Simulation summary

| Crystal | System | Functional | Remark | Quadrupole coupling C_Q of ¹⁷O [MHz] |
|---|---|---|---|---|
| amorphous InGaZnO4 of low density (4.75 g/cm³) | O atom (bonded to 1 In, 1 Ga and 1 Zn; 2.62 Å from the defect) at an O vacancy (charge 0; the missing O was bonded to 1 In, 1 Ga and 1 Zn; nearest metals In at 1.5 Å, Zn at 1.7 Å, Ga at 2.7 Å, Zn at 2.9 Å and Zn at 3.5 Å) | HSE06 on r²SCAN geometries | such values missed their lab check; a learned potential made the glass; includes a lasting rearrangement of the glass | 5.13 |